Simulation summary

crystal	symmetry	case	theory	remark	result
cubic BAs	-	substitutional Sc on the B site, total spin moment of 1 μB in the +1 charge state and 0 μB in the 0 charge state	HISS	it has rearranged away from the named sites; this method missed its lab check	(1+/0) charge transition level above the VBM 0.31 eV; (1+/0) charge transition level below the CBM 1.84 eV
monoclinic ZrO2	P21/c	Mo on Zr's site, in its lowest form at each charge	HSE06	not checked against measurements	(2+/1+) charge transition level above the VBM 2.10 eV; pressure dependence of the (+2/+1) level above EV, d(ET − EV)/dP -4 meV/GPa; pressure coefficient of the (+2/+1) transition level relative to the conduction band, as depth below the CBM 1 meV/GPa
ordered InAs0.25P0.75	#215	Au interstitial defect, alloy with an ordered atomic arrangement	HSE06 + a hydrogenic model with r2SCAN's band mass	a lower state may be missing; spin-orbit coupling matters here, and is left out; less sure for a partly filled d or f shell; this method missed its lab check	(1+/0) charge transition level above the VBM 1.15 eV; (1+/0) charge transition level below the CBM 0.00 eV
diamond cubic Si	#227	defect pair of Zn on a lattice site and a Na interstitial defect, total spin moment of 1 μB in the 0 charge state and 0 μB in the -1 charge state	HISS	this method missed its lab check	(0/1−) charge transition level above the VBM 0.46 eV; (0/1−) charge transition level below the CBM 0.96 eV
Al7BN8	#8	substitutional K on the Al site, ordered compound, not a random alloy, Wyckoff site 4b, 4 × N at d_avg = 1.90 Å	DD-RSH-CAM	a lower state may be missing	(1−/2−) charge transition level above the VBM 2.64 eV; (1−/2−) charge transition level below the CBM 3.26 eV
cubic Dy2O3	-	substitutional Cu on the Dy site, lattice site of multiplicity 8 and Wyckoff letter a, bonded to 6 O, bond lengths averaging 2.28 Å	r2SCAN with HSE06 band edges	less sure for a partly filled d or f shell; the carriers may be the host's own; a charge may not be stable; the host's gap may be too narrow; this method missed its lab check	(2+/1+) charge transition level above the VBM 0.54 eV; (2+/1+) charge transition level below the CBM 4.91 eV
2H-MoTe2	P63/mmc	Na on Mo's site	r2SCAN+rVV10 with HSE06 band edges	-	(0/1−) charge transition level above the VBM 0.42 eV; (0/1−) charge transition level below the CBM 0.77 eV; (1−/2−) charge transition level above the VBM 0.71 eV; (1−/2−) charge transition level below the CBM 0.48 eV
monoclinic HfO2	P21/c	W on Hf's site next to a vacancy of O, on the O site with 4 Hf neighbours at a mean 2.20 Å, net spin 2 μB at charge +2 and 1 μB at charge +1, in a metastable form at charge +2	HISS	this method missed its lab check	(2+/1+) charge transition level above the VBM 3.77 eV; (2+/1+) charge transition level below the CBM 2.80 eV
α-GeSe	#62	substitutional Pt on the Ge site	G0W0@r2SCAN + r2SCAN+rVV10 relaxation energies	spin-orbit coupling matters here, and is left out; less sure for a partly filled d or f shell; a charge may not be stable; not converged with the cell's size; not checked against measurements	(2−/3−) charge transition level above the VBM 1.47 eV
α-quartz SiO2	P3221	C on O's site next to interstitial Cu, net spin 1 μB at charge -2 and 0 μB at charge -3, in a metastable form at charge -2	DD-r2SCAN	one charge is never the lowest (negative U); an unsure charge correction	(2−/3−) charge transition level above the VBM 7.67 eV; (2−/3−) charge transition level below the CBM 2.91 eV
trigonal YOF	-	substitutional Re on the Y site	DD-RSH-CAM	spin-orbit coupling matters here, and is left out; less sure for a partly filled d or f shell; a charge may not be stable; the host's gap may be too wide	(2+/1+) charge transition level above the VBM 4.79 eV; (2+/1+) charge transition level below the CBM 3.74 eV; (1+/0) charge transition level above the VBM 4.99 eV; (1+/0) charge transition level below the CBM 3.53 eV
B adatom defect in free-standing monolayer MoSe2 (2H phase)	-	-	r2SCAN+rVV10	the same atoms are lower as another defect; such values missed their lab check	(2+/1+) charge transition level above the VBM -0.58 eV; (2+/1+) charge transition level below the CBM 2.15 eV; defect level ε(+2/+1) with respect to the vacuum level -6.16 eV; (1+/0) charge transition level above the VBM 0.76 eV; (1+/0) charge transition level below the CBM 0.81 eV; defect level ε(+1/0) with respect to the vacuum level -4.82 eV
MgAl2O4 spinel	-	substitutional S on the O site	G0W0@r2SCAN + r2SCAN relaxation energies	an unsure finite-size correction; the host's gap may be too narrow; not converged with the cell's size; not checked against measurements	(4+/2+) charge transition level above the VBM 1.73 eV
ordered In0.25Al0.75P	#215	substitutional Ba on the Al site, alloy with an ordered atomic arrangement	r2SCAN with HSE06 band edges	a charge may not be stable; the host's gap may be too narrow; this method missed its lab check	(2+/1+) charge transition level above the VBM 0.32 eV; (2+/1+) charge transition level below the CBM 2.09 eV
hexagonal La2O3	#164	defect pair of substitutional F on the O site and substitutional Zr on the La site, lowest-energy structure taken separately for each charge	DD-r2SCAN	not checked against measurements	(1+/0) charge transition level above the VBM 5.23 eV; pressure dependence of the (+1/0) level above EV, d(ET − EV)/dP 8 meV/GPa; pressure coefficient of the (+1/0) transition level relative to the conduction band, as depth below the CBM -5 meV/GPa
GaAlSb2	P-4m2	Ru on Al's site, an ordered alloy	DD-RSH-CAM	spin-orbit coupling matters here, and is left out; less sure for a partly filled d or f shell; a charge may not be stable	(1−/2−) charge transition level above the VBM 0.96 eV; (1−/2−) charge transition level below the CBM 0.20 eV
orthorhombic PbZrO3	-	substitutional Ag on the Zr site	G0W0@r2SCAN + r2SCAN relaxation energies	less sure for a partly filled d or f shell; the carriers may be the host's own; a charge may not be stable; the host's gap is unsure; not converged with the cell's size; not checked against measurements	(1+/0) charge transition level above the VBM 0.43 eV
Tl atom inserted into amorphous Al2O3	-	mean over the most stable site of each cell	HSE06 on r2SCAN geometries	not checked against measurements; a learned potential made the glass	(3+/1+) charge transition level above the VBM 1.05 eV
ordered Ga0.875Al0.125As	#216	substitutional Mo on the Al site, alloy with an ordered atomic arrangement	HSE06	spin-orbit coupling matters here, and is left out; less sure for a partly filled d or f shell; a charge may not be stable	(1+/0) charge transition level above the VBM 0.95 eV; (1+/0) charge transition level below the CBM 0.53 eV; (0/1−) charge transition level above the VBM 1.18 eV; (0/1−) charge transition level below the CBM 0.30 eV
monoclinic Ga2O3	-	defect pair of substitutional F on the O site and substitutional Fe on the Ga site, lowest-energy structure taken separately for each charge	DD-r2SCAN	not checked against measurements	(1+/0) charge transition level above the VBM 3.87 eV; pressure dependence of the (+1/0) level above EV, d(ET − EV)/dP 15 meV/GPa; pressure coefficient of the (+1/0) transition level relative to the conduction band, as depth below the CBM 30 meV/GPa
an extra Ag atom in hydrogenated amorphous silicon carbide (SiC:H) with 42% H	-	mean over cells' lowest sites	r2SCAN+rVV10 on r2SCAN geometries	not checked against measurements; the glass is a bond-switching model	(1+/0) charge transition level above the VBM 1.22 eV; (0/1−) charge transition level above the VBM 1.33 eV
orthorhombic YF3	#62	substitutional Br on the F site, 4c site, 3 Y and 8 F neighbors at an average distance of 2.63 Å	r2SCAN with HSE06 band edges	the host's gap may be too narrow	(2+/1+) charge transition level above the VBM 2.16 eV; (2+/1+) charge transition level below the CBM 8.10 eV; (1+/0) charge transition level above the VBM 2.69 eV; (1+/0) charge transition level below the CBM 7.57 eV
cubic Y2O3	-	defect pair of substitutional Ge on the Y site and substitutional Si on the Y site, lowest-energy structure taken separately for each charge	r2SCAN	its two charges lie on unlike sites or axes; not checked against measurements	(0/2−) charge transition level above the VBM 4.17 eV; pressure dependence of the (0/-2) level above EV, d(ET − EV)/dP 41 meV/GPa; pressure coefficient of the (0/-2) transition level relative to the conduction band, as depth below the CBM -14 meV/GPa
wurtzite InN	P63mc	Sr on In's site	DD-RSH-CAM	an unsure finite-size correction; a charge may not be stable; this method missed its lab check	(0/1−) charge transition level above the VBM 0.63 eV; (0/1−) charge transition level below the CBM 0.05 eV
WO3	#14	Pt interstitial defect	HSE06	a lower state may be missing; spin-orbit coupling matters here, and is left out; less sure for a partly filled d or f shell; a charge may not be stable; the carriers may be the host's own; the host's gap is unsure; this method missed its lab check	(5+/4+) charge transition level above the VBM 0.45 eV; (5+/4+) charge transition level below the CBM 2.71 eV
Al_ad on free-standing ML β-Sb	-	-	dielectric-dependent range-separated hybrid r2SCAN	such values missed their lab check	(1+/0) charge transition level above the VBM 0.40 eV; (1+/0) charge transition level below the CBM 2.13 eV; defect level ε(+1/0) with respect to the vacuum level -5.23 eV; (0/1−) charge transition level above the VBM 1.73 eV; (0/1−) charge transition level below the CBM 0.80 eV; defect level ε(0/-1) with respect to the vacuum level -3.90 eV
4H-SiC	-	defect pair of substitutional Sc on the Si site and a F interstitial defect, lowest-energy structure taken separately for each charge	HSE06	not checked against measurements	(1+/0) charge transition level above the VBM 0.46 eV; pressure dependence of the (+1/0) level above EV, d(ET − EV)/dP 7 meV/GPa; pressure coefficient of the (+1/0) transition level relative to the conduction band, as depth below the CBM -4 meV/GPa
fluorite CeO2	-	Ag interstitial defect	r2SCAN with HSE06 band edges	a lower state may be missing; less sure for a partly filled d or f shell; r2SCAN misplaces the host's 4f levels; the host's gap may be too narrow	(3+/2+) charge transition level above the VBM 0.71 eV; (3+/2+) charge transition level below the CBM 2.91 eV; (2+/1+) charge transition level above the VBM 0.98 eV; (2+/1+) charge transition level below the CBM 2.65 eV
luzonite-type Ga0.75Al0.25As	-	Cl interstitial defect, alloy with an ordered atomic arrangement	r2SCAN with HSE06 band edges	a lower state may be missing	(1+/1−) charge transition level above the VBM 0.97 eV; (1+/1−) charge transition level below the CBM 0.70 eV
cassiterite (SnO2)	-	substitutional Os on the Sn site, total spin moment of 3 μB in the +1 charge state and 2 μB in the 0 charge state	DD-r2SCAN	-	(1+/0) charge transition level above the VBM 2.69 eV; (1+/0) charge transition level below the CBM 1.29 eV
cubic CdTe	-	substitutional K on the Cd site	DD-RSH-CAM	spin-orbit coupling matters here, and is left out; a lower state may be missing; this method missed its lab check	(1+/1−) charge transition level above the VBM 0.64 eV; (1+/1−) charge transition level below the CBM 1.32 eV
ordered In0.5Al0.5P	#115	Ti interstitial defect	r2SCAN with HSE06 band edges	a lower state may be missing; less sure for a partly filled d or f shell; a charge may not be stable; an unsure finite-size correction	(4+/3+) charge transition level above the VBM 0.21 eV; (4+/3+) charge transition level below the CBM 2.06 eV